{"compound": "triclinic HZO (HfZrO₄)", "space_group": "P1̄, No. 2", "system": "yttrium atom occupying a zirconium lattice site (YZr), atomically ordered alloy", "method": "r²SCAN", "nearest-neighbour Y–O distance, charge state 0 [Å]": 2.17, "magnitude of the Y displacement from its lattice site for defect charge 0 [Å]": 0.12}
{"compound": "β-gallium oxide", "system": "yttrium atom occupying a gallium lattice site (YGa), Wyckoff letter i, multiplicity 4, bonded to 6 O, mean bond length 2.00 Å", "method": "r²SCAN", "remark": "this charge state isn't settled", "nearest-neighbour Y–O distance, charge state +1 [Å]": 2.14, "magnitude of the Y displacement from its lattice site for defect charge +1 [Å]": 0.23}
{"compound": "rutile TiO2", "space_group": "P42/mnm", "system": "Y on Ti's site", "method": "DD-RSH-CAM", "nearest-neighbour Y–O distance, charge state +1 [Å]": 2.12, "magnitude of the Y displacement from its lattice site for defect charge +1 [Å]": 0.37, "nearest-neighbour Y–O distance, charge state -1 [Å]": 2.17, "magnitude of the Y displacement from its lattice site for defect charge -1 [Å]": 0.08}